First-principles data

## monoclinic indium(III) bromide (space group No. 12)
RPBE results
formation energy: -0.8 eV/atom
measured: formation enthalpy -429 kJ/mol (298 K)

## MoBr3 (space group Pmmn)
r2SCAN+rVV10 results
E_coh: 3.38 eV/atom